First-principles data

antipolar orthorhombic (Pbca) HfO2 with N on 3.12% of the anion sites and F on 3.12% of the anion sites, Hf₃₂O₆₀N₂F₂ cell at its equilibrium lattice parameters by GGA-PBEsol (remark: not checked against measurements) -> shortest edge of the pseudocubic cell 5.000 Å, middle edge of the pseudocubic cell 5.063 Å, longest edge of the pseudocubic cell 5.218 Å
tetragonal P42/nmc Hf₀.₅Zr₀.₅O₂ co-doped with Al on 3.12% of cation sites and H on 1.56% of anion sites, no applied stress, one SQS realization with cell contents Zr₁₆Hf₁₅AlO₆₃H by r2SCAN+rVV10 (remark: not checked against measurements) -> shortest edge of the pseudocubic cell 5.054 Å, middle edge of the pseudocubic cell 5.054 Å, longest edge of the pseudocubic cell 5.184 Å
polar orthorhombic (Pca21) HfO2 with Gd on 12.5% of the cation sites and compensating vacancies on 3.12% of the O sites, clamped to the polar phase's (001) plane at -2% biaxial strain, in its own lowest orientation, one quasi-random Hf28Gd4O62 cell by DFT-LDA (remark: not checked against measurements) -> shortest edge of the pseudocubic cell 4.923 Å, middle edge of the pseudocubic cell 5.094 Å, longest edge of the pseudocubic cell 5.239 Å
polar o-Hf₀.₅Zr₀.₅O₂ with 12.5% of the cations replaced by Y and 3.12% of the O sites left vacant as compensation, on a (001) polar-phase template at -2% epitaxial strain, in its own energetically favored orientation, one Hf₁₄Zr₁₄Y₄O₆₂ quasirandom configuration by GGA-PBEsol (remark: not checked against measurements) -> shortest edge of the pseudocubic cell 4.971 Å, middle edge of the pseudocubic cell 5.141 Å, longest edge of the pseudocubic cell 5.287 Å
Sn-substituted Pca2₁ HfO₂, 6.25% of cation sites, on a (001) polar-phase template at +2% epitaxial strain, in its own energetically favored orientation, one Hf₃₀Sn₂O₆₄ quasirandom configuration by r2SCAN+rVV10 (remark: not checked against measurements) -> shortest edge of the pseudocubic cell 4.964 Å, middle edge of the pseudocubic cell 5.116 Å, longest edge of the pseudocubic cell 5.340 Å
antipolar orthorhombic (Pbca) Hf₀.₅Zr₀.₅O₂ co-doped with 12.5 cat.% Al and 6.25 cat.% Mo, no applied stress, one SQS realization with cell contents Hf₁₃Zr₁₃Al₄Mo₂O₆₄ by r2SCAN+rVV10 (remark: not checked against measurements) -> shortest edge of the pseudocubic cell 4.966 Å, middle edge of the pseudocubic cell 5.020 Å, longest edge of the pseudocubic cell 5.189 Å
antipolar orthorhombic Pbca Hf₀.₅Zr₀.₅O₂ with a titanium cation fraction of 12.5%, on a (111) polar-phase template at -2% epitaxial strain, in its own energetically favored orientation, one Hf₁₄Zr₁₄Ti₄O₆₄ quasirandom configuration by r2SCAN+rVV10 (remark: not checked against measurements) -> shortest edge of the pseudocubic cell 4.940 Å, middle edge of the pseudocubic cell 4.999 Å, longest edge of the pseudocubic cell 5.176 Å
polar o-Hf₀.₅Zr₀.₅O₂ with 3.12% of the cations replaced by Zn and 1.56% of the O sites left vacant as compensation, on a (111) polar-phase template at +2% epitaxial strain, in its own energetically favored orientation, one Zr₁₆Hf₁₅ZnO₆₃ quasirandom configuration by r2SCAN+rVV10 (remark: not checked against measurements) -> shortest edge of the pseudocubic cell 5.082 Å, middle edge of the pseudocubic cell 5.104 Å, longest edge of the pseudocubic cell 5.297 Å
aluminum–gadolinium co-doped tetragonal Hf₀.₅Zr₀.₅O₂ (P42/nmc), on 3.12% and 3.12% of cation sites respectively, with 1.56% of O sites vacant as compensation, no applied stress, one SQS realization with cell contents Hf₁₅Zr₁₅AlGdO₆₃ by r2SCAN+rVV10 (remark: not checked against measurements) -> shortest edge of the pseudocubic cell 5.075 Å, middle edge of the pseudocubic cell 5.076 Å, longest edge of the pseudocubic cell 5.186 Å
P21/c HfO₂ with 18.8% of the cations replaced by Pr, charge-balanced by O vacancies at 4.69% site concentration, no applied stress, one SQS realization with cell contents Hf₂₆Pr₆O₆₁ by DFT-LDA (remark: not checked against measurements) -> shortest edge of the pseudocubic cell 5.149 Å, middle edge of the pseudocubic cell 5.202 Å, longest edge of the pseudocubic cell 5.271 Å
HfO₂ in the tetragonal P42/nmc phase with Se at an anion-site fraction of 1.56%, Hf₃₂O₆₃Se cell at its equilibrium lattice parameters by GGA-PBEsol (remark: not checked against measurements; the tetragonal cell is distorted, and is tetragonal only on average) -> shortest edge of the pseudocubic cell 5.093 Å, middle edge of the pseudocubic cell 5.122 Å, longest edge of the pseudocubic cell 5.260 Å
antipolar Pbca phase of Hf₀.₅Zr₀.₅O₂ with Mg substituted on 3.12% of the cation sites and 1.56% of the O sites vacant for charge compensation, on a (001) polar-phase template at +1% epitaxial strain, in its own energetically favored orientation, one Zr₁₆Hf₁₅MgO₆₃ quasirandom configuration by DFT-LDA (remark: not checked against measurements) -> shortest edge of the pseudocubic cell 4.935 Å, middle edge of the pseudocubic cell 5.046 Å, longest edge of the pseudocubic cell 5.240 Å
non-polar orthorhombic (Pbcn) Hf0.5Zr0.5O2 with Al on 6.25% of the cation sites and Ta on 6.25% of the cation sites, clamped to the polar phase's (001) plane at -2% biaxial strain, in its own lowest orientation, one quasi-random Hf14Zr14Al2Ta2O64 cell by r2SCAN meta-GGA (remark: not checked against measurements) -> shortest edge of the pseudocubic cell 4.910 Å, middle edge of the pseudocubic cell 5.168 Å, longest edge of the pseudocubic cell 5.685 Å
monoclinic P21/c HfO₂ co-doped with Y (9.38%) and V (9.38%) on the cation sublattice, no applied stress, one SQS realization with cell contents Hf₂₆Y₃V₃O₆₄ by HSE06 hybrid DFT (remark: not checked against measurements) -> shortest edge of the pseudocubic cell 5.123 Å, middle edge of the pseudocubic cell 5.147 Å, longest edge of the pseudocubic cell 5.360 Å
(Sr, Nb)-codoped t-ZrO₂ (P42/nmc) with dopants on 6.25% and 12.5% of cation sites, respectively, no applied stress, one SQS realization with cell contents Zr₂₆Nb₄Sr₂O₆₄ by r2SCAN+rVV10 (remark: not checked against measurements; the tetragonal cell is distorted, and is tetragonal only on average) -> shortest edge of the pseudocubic cell 5.097 Å, middle edge of the pseudocubic cell 5.119 Å, longest edge of the pseudocubic cell 5.311 Å
tetragonal (P42/nmc) ZrO2 with Tm on 6.25% of the cation sites and compensating vacancies on 1.56% of the O sites, stress-free, one quasi-random Zr30Tm2O63 cell by DFT-LDA (remark: not checked against measurements) -> shortest edge of the pseudocubic cell 5.042 Å, middle edge of the pseudocubic cell 5.049 Å, longest edge of the pseudocubic cell 5.094 Å
antipolar Pbca phase of ZrO₂ with Sc substituted on 12.5% of the cation sites and 3.12% of the O sites vacant for charge compensation, on a (111) polar-phase template at -2% epitaxial strain, in its own energetically favored orientation, one Zr₂₈Sc₄O₆₂ quasirandom configuration by DFT-LDA (remark: not checked against measurements) -> shortest edge of the pseudocubic cell 4.949 Å, middle edge of the pseudocubic cell 5.023 Å, longest edge of the pseudocubic cell 5.136 Å
antipolar Pbca phase of HfO₂ with Nd substituted on 6.25% of the cation sites and 1.56% of the O sites vacant for charge compensation, on a (111) polar-phase template at +2% epitaxial strain, in its own energetically favored orientation, one Hf₃₀Nd₂O₆₃ quasirandom configuration by r2SCAN meta-GGA (remark: not checked against measurements) -> shortest edge of the pseudocubic cell 5.104 Å, middle edge of the pseudocubic cell 5.120 Å, longest edge of the pseudocubic cell 5.294 Å
polar o-HfO₂ with 6.25% of the cations replaced by Sc and 1.56% of the O sites left vacant as compensation, on a (111) polar-phase template at +1% epitaxial strain, in its own energetically favored orientation, one Hf₃₀Sc₂O₆₃ quasirandom configuration by DFT-LDA (remark: not checked against measurements) -> shortest edge of the pseudocubic cell 4.993 Å, middle edge of the pseudocubic cell 5.032 Å, longest edge of the pseudocubic cell 5.193 Å
monoclinic (P21/c) HfO2 with Si on 6.25% of the cation sites and Ti on 6.25% of the cation sites, stress-free, one quasi-random Hf28Si2Ti2O64 cell by r2SCAN+rVV10 (remark: not checked against measurements; a more distorted form of the stress-free monoclinic phase is lower) -> shortest edge of the pseudocubic cell 5.053 Å, middle edge of the pseudocubic cell 5.088 Å, longest edge of the pseudocubic cell 5.304 Å
vacancy-compensated N-doped tetragonal ZrO₂ (P42/nmc), with N on 3.12% of anion sites and vacancies on 1.56% of O sites, Zr₃₂O₆₁N₂ cell, energetically most favorable orientation of this phase when held to the polar phase's (111) plane at +2% equibiaxial strain by DFT-LDA (remark: not checked against measurements; the tetragonal cell is distorted, and is tetragonal only on average) -> shortest edge of the pseudocubic cell 5.070 Å, middle edge of the pseudocubic cell 5.090 Å, longest edge of the pseudocubic cell 5.153 Å
antipolar orthorhombic (Pbca) ZrO₂ co-doped with 3.12 cat.% Mg and 3.12 cat.% Mo, no applied stress, one SQS realization with cell contents Zr₃₀MgMoO₆₄ by r2SCAN meta-GGA (remark: not checked against measurements) -> shortest edge of the pseudocubic cell 5.036 Å, middle edge of the pseudocubic cell 5.092 Å, longest edge of the pseudocubic cell 5.257 Å
vacancy-compensated C-doped tetragonal Hf₀.₅Zr₀.₅O₂ (P42/nmc), with C on 1.56% of anion sites and vacancies on 1.56% of O sites, no applied stress, one SQS realization with cell contents Hf₁₆Zr₁₆CO₆₂ by HSE06 hybrid DFT (remark: not checked against measurements; the tetragonal cell is distorted, and is tetragonal only on average) -> shortest edge of the pseudocubic cell 5.084 Å, middle edge of the pseudocubic cell 5.084 Å, longest edge of the pseudocubic cell 5.176 Å